Computed values

Within PBEsol on rescaled r²SCAN geometries, a free-standing 2.95 nm thick (110) film of RuAl in Pm-3m (14 atomic layers, with 7.9 N atoms/nm² adsorbed in an ordered layer on the top face) (remark: functionals differ widely on its moments) is found to have a highest atom-resolved magnetic moment of 0.00 μ_B.